Relaxed structures from a DFT study of Zn on Al's site near the interface of amorphous Al2O3 on amorphous InGaZn4O7

They can include metastable forms and reference structures, such as a clean host or a free molecule. Learned potentials proposed many of the starting structures, and made any amorphous part.

A periodic cell (Al51Ga11In11O155Zn45, net moment 1 μB), relaxed in HSE06:
273
Lattice="11 0 0 0 11 0 0 0 25.5228" pbc="T T T"
Zn 2.497 6.773 0.144
O 5.499 3.667 0.185
O 8.643 7.768 0.198
Zn 0.465 1.105 0.321
Al 10.664 4.519 0.35
Zn 5.121 8.619 0.448
Ga 6.64 0.481 0.468
Zn 10.614 7.821 0.515
O 7.037 9.714 0.562
Zn 3.619 3.947 0.742
In 7.64 5.88 0.672
O 3.212 8.818 0.686
O 3.428 1.978 1.087
Zn 8.732 2.253 1.288
O 3.039 5.622 1.518
O 6.042 7.206 1.461
O 6.841 1.373 2.031
O 10.4 1.46 1.951
O 7.963 3.981 1.985
O 10.877 4.511 2.135
O 0.821 7.626 2.137
In 7.783 8.481 2.141
In 6.026 3.308 2.37
Zn 4.492 6.556 2.455
Zn 2.357 8.92 2.523
O 1.699 10.757 2.536
Zn 1.353 5.763 2.563
O 8.624 6.594 2.571
Ga 2.98 1.083 2.723
Zn 10.799 10.844 2.943
O 9.525 9.366 3.034
Zn 0.307 2.801 3.146
O 4.91 4.865 3.32
O 4.364 0.299 3.604
O 2.221 2.551 3.606
Zn 10.521 7.736 3.62
O 3.782 7.99 3.6
O 6.934 9.622 3.64
In 9.005 4.847 3.652
Zn 6.365 0.654 3.816
O 5.874 2.564 4.33
O 1.948 5.536 4.465
Zn 5.326 8.889 4.455
O 10.227 3.394 4.722
In 3.369 3.929 4.662
Ga 8.64 10.013 4.651
O 10.296 0.154 4.864
Zn 5.778 5.716 4.877
O 0.922 8.439 4.921
O 9.985 6.336 5.047
Zn 2.603 7.387 5.082
O 7.616 5.063 5.288
O 7.69 0.424 5.388
Zn 4.215 0.568 5.521
O 6.343 7.4 5.579
Zn 0.88 10.306 5.565
In 0.396 4.846 5.766
O 8.922 8.636 5.835
Ga 8.132 6.871 5.922
Zn 9.433 1.585 5.951
O 4.668 4.615 6.081
O 4.981 9.81 6.122
O 2.431 0.27 6.203
In 6.501 3.226 6.21
O 1.864 3.612 6.668
In 10.735 7.91 6.663
O 5.31 1.488 6.929
O 3.288 7.751 6.855
Zn 6.545 10.856 6.878
Zn 1.561 1.699 7.073
O 8.214 2.456 7.199
Zn 5.371 8.191 7.244
Zn 2.931 9.645 7.379
O 0.591 6.161 7.468
O 0.763 9.497 7.486
O 10.74 1.483 7.618
O 8.748 6.911 7.749
Zn 4.702 5.136 7.962
O 6.271 4.059 8.204
Zn 2.365 6.824 8.247
O 6.692 9.618 8.379
Zn 4.259 1.229 8.533
Ga 1.994 3.87 8.538
O 5.614 6.771 8.539
Zn 9.743 2.871 8.578
Zn 0.05 10.847 8.674
Zn 7.04 2.413 8.849
O 2.583 2.154 8.921
Zn 7.322 5.643 8.856
O 3.862 10.347 8.942
Zn 10.262 5.721 8.989
O 3.146 5.143 9.134
In 8.287 8.543 9.112
O 0.42 4.013 9.444
O 8.797 4.475 9.375
O 9.495 10.129 9.689
O 5.7 1.429 9.916
O 2.381 7.746 9.881
O 8.596 2.052 10.115
Zn 5.68 10.258 10.076
O 10.481 7.119 10.3
O 1.17 10.973 10.281
O 7.544 7.119 10.416
Zn 5.528 7.286 10.402
In 2.848 9.627 10.687
Ga 8.57 0.37 10.829
In 2.155 1.703 10.986
Ga 8.438 3.686 11.138
Ga 1.117 7.261 11.087
Zn 3.488 5.109 11.227
O 4.76 8.851 11.247
O 7.174 10.371 11.339
Ga 5.413 2.466 11.398
O 6.617 3.886 11.374
Zn 0.419 4.402 11.41
Zn 10.78 9.96 11.41
O 3.72 3.188 11.544
Zn 8.995 6.961 11.718
O 3.49 0.324 11.817
O 9.612 4.939 11.867
O 4.954 6.147 11.951
O 1.726 5.768 12.077
O 1.201 8.815 12.059
O 9.778 0.407 12.194
O 0.725 2.647 12.166
O 9.396 8.647 12.663
Zn 6.469 5.295 12.789
O 8.461 2.636 12.922
Zn 4.72 7.852 12.977
Zn 7.73 9.578 13.016
O 5.635 1.617 13.136
Ga 10.184 1.963 13.126
Al 4.114 0.538 13.421
O 7.994 6.229 13.624
Zn 0.014 8.568 13.698
Zn 9.671 5.295 13.813
O 3.009 7.539 13.902
Al 2.015 6.074 14.042
Ga 7.104 2.412 14.132
Zn 4.296 3.255 14.054
O 6.326 8.313 14.114
Zn 1.553 2.693 14.156
O 3.179 1.666 14.284
O 6.165 4.054 14.345
O 2.721 4.43 14.252
O 0.234 6.668 14.261
O 4.218 9.993 14.34
O 0.173 1.259 14.448
O 10.554 3.748 14.398
O 7.202 10.619 14.617
O 1.222 9.631 14.833
Al 2.842 8.937 14.948
Al 7.558 7.308 14.973
Al 5.773 9.751 15.255
Al 0.356 10.996 15.56
O 7.752 1.87 15.798
O 9.014 7.836 15.848
Al 8.105 0.169 15.99
O 4.351 5.684 16.005
O 1.844 6.017 16.016
O 9.703 10.432 15.982
Al 10.748 3.768 16.114
Al 2.966 4.416 16.146
Al 5.876 4.745 16.063
Al 0.203 6.698 16.083
O 4.582 3.224 16.183
O 1.485 3.245 16.273
O 6.861 6.334 16.252
O 5.314 0.154 16.574
O 10.082 5.419 16.589
O 3.164 8.454 16.599
O 6.314 8.871 16.699
O 7.346 4.116 16.99
Al 9.723 8.958 16.96
O 0.94 0.498 17.057
Al 4.833 1.77 17.149
O 0.325 8.194 17.074
O 9.823 2.854 17.228
Al 3.472 6.49 17.376
Al 1.62 1.971 17.528
Al 8.473 5.378 17.493
Al 7.928 2.521 17.559
O 7.704 10.974 17.73
Al 6.396 7.441 17.796
Al 1.913 8.687 17.847
O 3.055 4.723 17.919
O 3.279 1.514 17.985
Al 6.046 10.214 17.979
O 6.141 2.298 18.295
O 4.996 6.543 18.416
O 7.722 6.562 18.595
O 2.398 7.201 18.6
O 9.448 9.387 18.661
O 1.069 2.919 18.912
O 2.202 10.051 18.907
O 9.116 4.548 19.043
O 8.811 1.848 19.091
Al 10.178 3.085 19.053
O 5.982 8.788 19.078
Al 8.888 0.079 19.208
O 5.066 0.072 19.345
Al 3.321 0.345 19.324
Al 2.474 4.17 19.448
Al 5.647 3.018 19.825
O 1.122 5.286 20.033
Al 5.204 5.885 20.036
Al 10.009 8.472 20.043
O 3.85 3.091 20.098
O 6.417 4.604 20.084
Al 8.166 5.582 20.132
O 0.73 8.374 20.148
O 10.68 0.165 20.253
Al 2.022 6.931 20.3
O 9.342 6.952 20.437
Al 5.037 8.571 20.55
Al 1.226 10.089 20.498
O 7.703 10.776 20.541
O 3.575 5.584 20.596
Al 6.046 0.287 20.881
O 2.561 0.359 20.942
O 10.487 3.075 20.894
O 3.297 8.3 20.923
O 5.884 7.097 21.165
O 5.636 1.953 21.268
Al 0.602 4.348 21.399
Al 10.568 1.428 21.507
O 9.501 9.144 21.621
O 5.295 9.896 21.678
Al 3.917 2.731 21.905
O 2.231 3.775 21.991
O 8.379 5.506 22.002
O 1.83 6.574 22.127
Al 9.021 7.26 22.149
Al 8.389 10.441 22.198
O 9.092 1.132 22.401
Al 3.337 5.351 22.439
O 1.035 9.857 22.407
Al 2.208 0.282 22.738
O 0.812 1.419 22.727
Al 2.953 8.08 22.679
O 4.68 4.097 22.821
O 6.809 0.214 23.004
O 10.817 4.757 22.971
O 7.654 7.866 23.023
O 4.219 6.867 23.086
Al 6 7.13 23.079
O 3.527 1.541 23.229
Al 8.911 4.558 23.344
O 10.407 7.445 23.253
O 7.505 3.36 23.411
Al 10.613 9.245 23.389
O 3.369 9.796 23.441
Al 5.213 10.244 23.442
Al 7.827 1.63 23.503
Al 0.769 6.354 23.625
Zn 1.071 3.036 23.68
O 8.982 9.925 23.86
Al 5.97 4.17 24.05
O 2.508 5.283 24.135
O 1.928 7.836 24.161
O 5.825 8.713 24.155
O 6.49 5.822 24.262
Al 7.768 8.836 24.569
O 2.366 4.013 24.767
Al 2.102 9.485 24.934
O 2.044 0.325 24.952
O 5.059 0.263 25.012
Al 3.587 1.221 25.02
O 9.085 4.84 25.076
O 0.29 9.464 25.103
O 8.008 1.415 25.209
O 10.935 2.887 25.266
O 0.43 6.051 25.395

A periodic cell (Al51Ga11In11O155Zn45, net moment 1 μB), relaxed in HSE06:
273
Lattice="11 0 0 0 11 0 0 0 25.5228" pbc="T T T"
Zn 2.667 4.174 0.239
Al 10.606 4.62 0.309
O 8.636 7.71 0.266
Zn 0.64 1.264 0.368
Zn 5.203 8.833 0.416
Ga 6.745 0.468 0.492
O 5.877 4.243 0.535
Zn 10.631 7.94 0.457
O 7.071 9.699 0.571
O 3.294 8.91 0.669
In 7.429 5.642 0.907
O 2.961 5.773 1.238
O 5.935 7.256 1.349
Zn 8.641 2.225 1.494
O 3.937 1.894 1.644
O 10.464 1.545 1.885
O 6.838 1.312 2.096
O 10.803 4.57 2.124
In 7.754 8.405 2.135
O 0.74 7.76 2.16
In 5.725 3.19 2.343
O 7.877 3.79 2.308
Zn 1.297 5.91 2.345
Zn 4.442 6.52 2.344
Zn 2.37 8.909 2.47
O 8.295 6.471 2.677
O 1.702 10.734 2.718
Zn 10.771 10.878 2.9
Ga 3.038 0.985 2.982
O 9.495 9.379 3.015
Zn 0.342 2.89 3.138
O 4.837 4.923 3.342
O 3.75 7.946 3.564
O 6.91 9.567 3.632
In 8.955 4.808 3.744
Zn 10.543 7.821 3.692
O 4.364 0.035 3.819
Zn 6.289 0.62 3.838
O 2.184 2.486 3.757
O 1.925 5.532 4.338
O 5.516 2.534 4.39
Zn 5.208 8.99 4.417
In 3.391 3.933 4.631
Ga 8.585 10.014 4.61
O 10.263 0.172 4.835
O 10.266 3.409 4.755
Zn 5.76 5.752 4.846
O 9.947 6.349 5.019
Zn 2.587 7.362 5.042
O 0.909 8.433 4.996
O 7.636 0.436 5.352
O 7.571 5.041 5.382
Zn 0.868 10.329 5.534
O 6.336 7.406 5.58
Zn 4.248 0.569 5.68
In 0.43 4.907 5.709
O 8.913 8.654 5.805
Zn 9.42 1.598 5.928
Ga 8.107 6.892 5.925
O 4.629 4.661 6.09
O 2.412 0.286 6.225
In 6.425 3.249 6.198
O 5 9.78 6.199
O 1.841 3.655 6.667
In 10.694 7.945 6.71
O 3.255 7.741 6.829
Zn 6.582 10.826 6.901
O 5.358 1.484 7.03
Zn 1.532 1.74 7.034
O 8.174 2.464 7.148
Zn 5.35 8.152 7.219
O 0.575 6.175 7.439
Zn 2.891 9.628 7.396
O 0.737 9.534 7.493
O 10.716 1.514 7.6
O 8.777 6.963 7.745
Zn 4.68 5.146 7.968
O 6.236 4.054 8.217
Zn 2.347 6.831 8.235
O 6.734 9.646 8.425
Zn 9.691 2.887 8.539
Ga 1.972 3.89 8.532
O 5.611 6.777 8.541
Zn 4.229 1.227 8.587
Zn 0.051 10.895 8.676
Zn 6.991 2.378 8.805
O 2.558 2.172 8.903
Zn 7.294 5.638 8.859
O 3.843 10.344 8.945
Zn 10.249 5.736 8.979
O 3.122 5.164 9.131
In 8.306 8.554 9.161
O 8.783 4.49 9.342
O 0.398 4.039 9.427
O 9.507 10.157 9.694
O 5.688 1.421 9.943
O 2.353 7.777 9.855
O 8.561 2.063 10.081
Zn 5.687 10.265 10.085
O 1.174 0.003 10.277
O 10.461 7.148 10.279
O 7.539 7.112 10.422
Zn 5.526 7.3 10.401
In 2.845 9.642 10.696
Ga 8.565 0.394 10.828
In 2.158 1.722 10.984
Ga 8.426 3.695 11.111
Ga 1.099 7.288 11.07
Zn 3.481 5.121 11.235
O 4.759 8.863 11.245
O 7.187 10.374 11.346
Ga 5.411 2.49 11.402
O 6.611 3.911 11.366
Zn 0.41 4.418 11.391
Zn 10.782 9.998 11.407
O 3.713 3.2 11.503
Zn 8.992 6.977 11.732
O 3.486 0.34 11.828
O 9.6 4.95 11.84
O 4.952 6.16 11.946
O 1.713 5.789 12.047
O 1.199 8.84 12.046
O 9.785 0.45 12.179
O 0.738 2.678 12.16
O 9.406 8.677 12.649
Zn 6.472 5.315 12.785
O 8.467 2.656 12.895
Zn 4.733 7.864 12.979
Zn 7.74 9.594 13.024
O 5.644 1.643 13.136
Ga 10.197 1.999 13.129
Al 4.128 0.553 13.424
O 8.001 6.253 13.616
Zn 0.022 8.612 13.693
Zn 9.665 5.296 13.791
O 3.002 7.555 13.862
Al 2.001 6.091 14.01
Ga 7.125 2.436 14.12
Zn 1.582 2.703 14.147
Zn 4.324 3.27 14.101
O 6.335 8.325 14.119
O 2.749 4.455 14.217
O 0.208 6.696 14.2
O 3.205 1.681 14.301
O 6.197 4.08 14.346
O 4.236 10.003 14.335
O 0.204 1.26 14.419
O 10.55 3.75 14.38
O 7.22 10.626 14.62
O 1.245 9.652 14.846
Al 2.86 8.939 14.928
Al 7.572 7.323 14.98
Al 5.789 9.763 15.264
Al 0.371 0.024 15.569
O 7.803 1.885 15.77
O 9.039 7.847 15.845
O 1.801 6.021 15.937
Al 8.13 0.178 15.988
O 4.367 5.722 16.001
Al 0.172 6.727 16.023
O 9.724 10.434 15.983
Al 10.772 3.798 16.096
Al 2.952 4.49 16.124
Al 5.901 4.775 16.068
O 1.507 3.284 16.244
O 4.617 3.266 16.183
O 6.868 6.362 16.259
O 5.348 0.167 16.558
O 10.091 5.435 16.559
O 3.2 8.428 16.565
O 6.343 8.885 16.712
O 7.394 4.149 16.987
O 0.33 8.196 17.043
Al 9.73 8.969 16.984
O 0.909 0.582 17.062
Al 4.865 1.792 17.124
O 9.86 2.886 17.22
Al 3.559 6.518 17.412
Al 1.643 2.032 17.517
Al 7.983 2.54 17.52
Al 8.531 5.391 17.51
O 7.741 10.989 17.729
Al 6.459 7.457 17.819
Al 1.919 8.654 17.783
O 3.298 1.532 17.927
O 3.051 4.783 17.896
Al 6.086 10.23 17.978
O 6.204 2.324 18.224
O 5.067 6.544 18.447
O 7.819 6.604 18.594
O 2.45 7.23 18.595
O 9.456 9.393 18.692
O 2.182 10.034 18.796
O 1.107 2.979 18.904
O 8.829 1.883 19.07
Al 10.218 3.084 19.06
O 9.186 4.573 19.058
O 6.027 8.806 19.102
Al 8.927 0.116 19.235
Al 3.318 0.311 19.207
O 5.074 0.096 19.297
Al 2.526 4.233 19.456
Al 5.767 3.11 19.727
O 3.989 3.205 19.994
O 1.134 5.352 20.022
O 6.501 4.706 20.09
Al 5.218 5.933 20.098
O 0.693 8.389 20.091
Al 9.961 8.479 20.111
Al 8.221 5.562 20.16
O 10.66 0.233 20.272
Al 2.022 6.998 20.288
Al 1.184 10.117 20.393
O 3.56 5.677 20.581
O 9.29 6.965 20.561
Al 5.051 8.659 20.571
O 7.735 10.826 20.556
O 2.467 0.395 20.75
Al 6.076 0.365 20.832
O 10.53 3.076 20.91
O 3.319 8.388 20.922
O 5.818 2.063 21.137
Al 0.636 4.356 21.34
O 5.806 7.163 21.261
Al 10.62 1.461 21.6
O 5.29 10.011 21.65
O 9.532 9.234 21.661
Al 4.11 2.744 21.781
O 2.277 3.735 21.817
O 8.536 5.336 22.1
O 1.853 6.73 22.106
Al 8.396 10.517 22.236
Al 9.081 7.111 22.294
O 1.118 9.85 22.311
Al 3.255 5.396 22.4
Al 2.361 0.312 22.538
O 9.129 1.203 22.503
O 4.63 4.229 22.67
Al 2.836 8.23 22.656
O 3.827 1.306 22.809
O 0.927 1.421 22.813
O 6.83 0.28 23.011
O 0.192 4.827 23.019
Al 5.948 7.181 23.117
O 7.698 7.687 23.145
O 4.128 6.93 23.308
O 10.477 7.508 23.278
Al 10.64 9.318 23.333
Al 5.152 10.485 23.397
O 3.334 9.883 23.465
Al 7.799 1.665 23.586
Zn 1.457 3.123 23.574
O 7.016 3.221 23.597
Al 7.932 4.736 23.617
Al 0.865 6.459 23.719
O 8.961 9.905 23.877
O 2.276 5.184 23.991
O 6.438 5.658 24.041
O 5.845 8.835 24.064
O 1.919 7.944 24.218
Al 5.454 4.024 24.287
Al 7.795 8.784 24.596
O 3.927 3.072 24.832
O 0.345 9.668 25.04
Al 2.163 9.658 24.973
O 5.139 0.358 25.07
O 8.947 4.658 25.113
Zn 3.202 6.936 25.239
O 2.285 0.511 25.273
O 8.129 1.429 25.286
Al 3.797 1.443 25.447
O 0.8 3.265 25.445
O 0.308 6.148 25.425

A periodic cell (Al52Ga11In11O155Zn44), relaxed in r2SCAN:
273
Lattice="11 0 0 0 11 0 0 0 25.5228" pbc="T T T"
Zn 0.591 1.316 0.143
Zn 2.861 4.107 0.323
Al 10.599 4.598 0.297
O 8.618 7.663 0.262
Zn 5.149 8.8 0.405
Ga 6.716 0.43 0.516
Zn 10.614 7.877 0.484
O 5.839 4.243 0.553
O 7.061 9.667 0.581
O 3.256 8.946 0.713
In 7.422 5.644 0.876
O 2.962 5.723 1.308
O 5.913 7.248 1.352
Zn 8.636 2.227 1.473
O 3.791 1.866 1.601
O 10.501 1.542 1.757
O 6.796 1.301 2.108
O 10.818 4.504 2.099
In 7.734 8.381 2.148
O 0.742 7.704 2.172
O 7.874 3.761 2.306
In 5.723 3.188 2.367
Zn 1.294 5.851 2.389
Zn 4.452 6.507 2.374
Zn 2.365 8.85 2.488
O 8.289 6.444 2.673
Zn 10.688 10.87 2.733
Ga 3.015 0.959 3.009
O 9.508 9.345 2.977
O 1.656 10.656 2.959
Zn 0.338 2.839 3.13
O 4.836 4.909 3.372
O 3.766 7.929 3.585
O 6.93 9.579 3.643
Zn 10.548 7.793 3.701
O 4.36 0.009 3.807
O 2.153 2.446 3.791
In 8.945 4.786 3.752
Zn 6.283 0.597 3.859
O 1.924 5.518 4.347
O 5.469 2.506 4.402
Zn 5.238 8.956 4.428
Ga 8.628 10.037 4.594
O 10.282 0.199 4.739
O 10.265 3.376 4.747
In 3.381 3.892 4.682
Zn 5.752 5.767 4.864
O 9.941 6.345 5.005
O 0.942 8.443 4.984
Zn 2.608 7.328 5.061
Zn 1.066 10.397 5.061
O 7.664 0.458 5.345
O 7.566 5.029 5.39
O 6.358 7.413 5.58
Zn 4.272 0.546 5.688
In 0.417 4.899 5.722
O 8.943 8.676 5.799
Zn 9.45 1.599 5.901
Ga 8.134 6.901 5.93
O 4.638 4.669 6.114
O 2.41 0.243 6.167
In 6.436 3.252 6.204
O 5.062 9.786 6.183
O 1.859 3.618 6.633
In 10.745 8.032 6.718
O 3.283 7.738 6.827
Zn 6.637 10.827 6.903
O 5.383 1.475 7.029
Zn 1.529 1.686 6.996
O 8.201 2.463 7.147
Zn 5.353 8.182 7.24
O 0.596 6.195 7.422
Zn 2.809 9.615 7.405
O 10.721 1.51 7.581
O 8.79 6.957 7.745
O 0.822 9.454 7.681
Zn 4.691 5.146 7.989
O 6.248 4.05 8.239
Zn 2.36 6.84 8.235
O 6.757 9.648 8.427
Zn 9.713 2.899 8.527
Ga 1.991 3.865 8.502
O 5.618 6.785 8.536
Zn 4.244 1.208 8.573
Zn 0.068 10.907 8.667
Zn 7.015 2.361 8.794
O 2.571 2.146 8.873
Zn 7.303 5.647 8.861
Zn 10.261 5.752 8.935
O 3.857 10.323 8.911
O 3.122 5.15 9.128
In 8.345 8.554 9.179
O 8.804 4.505 9.33
O 0.408 4.032 9.397
O 9.524 10.186 9.706
O 5.702 1.42 9.931
O 2.428 7.72 9.895
O 8.583 2.077 10.08
Zn 5.7 10.264 10.075
O 10.455 7.171 10.244
O 1.177 0.025 10.287
O 7.535 7.103 10.429
Zn 5.521 7.314 10.392
In 2.851 9.645 10.678
Ga 8.566 0.409 10.837
In 2.17 1.746 10.977
Ga 8.438 3.717 11.099
Ga 1.094 7.293 11.052
Zn 3.47 5.155 11.206
O 4.776 8.878 11.247
O 6.617 3.942 11.344
O 7.188 10.377 11.347
Ga 5.424 2.513 11.377
Zn 0.418 4.434 11.358
Zn 10.797 10.03 11.414
O 3.724 3.231 11.512
Zn 8.997 6.974 11.725
O 3.515 0.355 11.794
O 9.616 4.978 11.831
O 4.946 6.17 11.941
O 1.196 8.845 12.033
O 1.704 5.799 12.052
O 9.774 0.452 12.211
O 0.735 2.703 12.152
O 9.398 8.668 12.645
Zn 6.48 5.343 12.765
O 8.467 2.689 12.885
Zn 4.734 7.874 12.973
Zn 7.736 9.591 13.021
O 5.657 1.658 13.115
Ga 10.196 2.026 13.126
Al 4.141 0.572 13.399
O 8.008 6.259 13.62
Zn 0.011 8.616 13.681
Zn 9.68 5.326 13.787
O 3.01 7.571 13.868
Zn 4.317 3.305 14.038
Al 2.008 6.11 14.009
Ga 7.12 2.458 14.106
Zn 1.585 2.735 14.134
O 6.327 8.323 14.116
O 2.744 4.476 14.227
O 0.225 6.711 14.234
O 3.207 1.705 14.268
O 6.186 4.106 14.329
O 4.231 10.021 14.309
O 0.212 1.298 14.42
O 10.555 3.779 14.373
O 7.211 10.623 14.614
O 1.231 9.665 14.809
Al 2.854 8.971 14.916
Al 7.576 7.339 14.978
Al 5.769 9.77 15.254
Al 0.37 0.036 15.543
O 7.786 1.894 15.757
O 9.023 7.886 15.861
Al 8.123 0.187 15.977
O 4.374 5.744 16.019
O 1.843 6.057 15.986
O 9.726 10.465 15.978
Al 10.766 3.813 16.094
Al 2.975 4.48 16.139
Al 5.899 4.792 16.054
Al 0.206 6.747 16.062
O 1.505 3.296 16.246
O 4.588 3.279 16.157
O 6.894 6.372 16.273
O 5.325 0.181 16.542
O 10.097 5.458 16.57
O 3.188 8.508 16.572
O 6.285 8.887 16.71
O 0.944 0.548 17.045
O 7.383 4.158 16.97
Al 9.737 9.004 16.989
Al 4.832 1.801 17.096
O 0.341 8.237 17.065
O 9.86 2.869 17.198
Al 3.512 6.536 17.413
Al 1.628 2.028 17.509
Al 7.963 2.553 17.504
Al 8.5 5.429 17.489
O 7.727 10.968 17.72
Al 6.436 7.479 17.827
Al 1.933 8.744 17.808
O 3.285 1.554 17.943
O 3.061 4.78 17.924
Al 6.053 10.245 17.97
O 6.171 2.325 18.199
O 5.03 6.59 18.456
O 7.79 6.621 18.617
O 2.428 7.287 18.609
O 9.491 9.418 18.709
O 1.091 2.972 18.903
O 2.169 10.092 18.892
O 8.789 1.891 19.048
Al 10.191 3.077 19.043
O 9.159 4.572 19.025
O 6.039 8.834 19.114
Al 8.922 0.131 19.24
O 5.052 0.116 19.314
Al 3.295 0.393 19.293
Al 2.505 4.222 19.479
Al 5.733 3.089 19.71
O 6.464 4.681 20.048
O 1.114 5.386 19.994
O 3.939 3.127 20.051
Al 5.203 5.922 20.083
Al 9.985 8.47 20.113
Al 8.207 5.56 20.15
O 0.72 8.447 20.236
O 10.637 0.297 20.311
Al 2.025 7.015 20.31
O 9.386 6.911 20.527
Al 1.146 10.204 20.48
O 3.555 5.626 20.583
Al 5.059 8.639 20.57
O 7.746 10.837 20.566
Al 6.084 0.341 20.827
O 2.432 0.472 20.863
O 10.48 3.094 20.878
O 3.336 8.339 20.963
O 5.849 2.045 21.135
Al 0.494 4.454 21.308
O 5.819 7.14 21.252
O 5.299 9.99 21.648
Al 10.64 1.526 21.665
O 9.464 9.173 21.66
Al 4.201 2.662 21.816
O 2.174 3.793 21.892
O 8.436 5.371 22.041
O 1.878 6.661 22.137
Al 8.395 10.507 22.243
Al 9.087 7.142 22.254
Al 3.264 5.326 22.42
O 0.926 10.145 22.437
O 9.156 1.187 22.554
Al 2.295 0.416 22.694
O 4.654 4.173 22.661
Al 2.954 8.114 22.709
O 3.891 1.244 22.868
O 0.948 1.769 22.947
O 6.826 0.266 23.026
O 0.076 4.768 22.992
Al 5.976 7.145 23.114
O 7.706 7.676 23.151
O 4.173 6.856 23.316
O 10.493 7.501 23.266
Al 10.604 9.315 23.402
O 3.307 9.815 23.443
Al 5.124 10.468 23.388
Al 1.329 3.525 23.525
Al 7.802 1.64 23.61
O 7.037 3.203 23.597
Al 7.963 4.723 23.584
Al 0.837 6.367 23.691
O 8.943 9.895 23.902
O 2.366 5.067 24.066
O 6.463 5.63 24.059
O 5.83 8.805 24.064
O 1.94 7.878 24.22
Al 5.482 3.997 24.287
Al 7.772 8.763 24.607
O 3.994 3 24.815
Al 2.144 9.581 24.958
O 5.109 0.276 25.101
O 2.237 0.481 25.101
O 8.943 4.625 25.109
O 0.329 9.592 25.109
Zn 3.149 6.779 25.234
O 8.11 1.392 25.312
O 0.791 3.287 25.27
Al 3.769 1.379 25.405
O 0.314 6.118 25.414
